DFT results

LAK on r2SCAN geometries gives an O atom (bonded to 3 Ga; 2.89 Å from the defect) at an O vacancy holding one H (charge -1; as H on metal; the missing O was bonded to 1 In and 2 Ga; nearest metals Ga at 1.9 Å, In at 2.0 Å, Ga at 2.4 Å, Ga at 3.4 Å and Ga at 3.6 Å) in amorphous indium gallium oxide with an atomic In:Ga ratio of 1:5 (remark: such values missed their lab check; a learned potential made the glass; metals trap two of the electrons, and in HSE06 such forms are almost never as stable as charge +1) a nuclear quadrupole coupling constant C_Q of ¹⁷O of 5.02 MHz.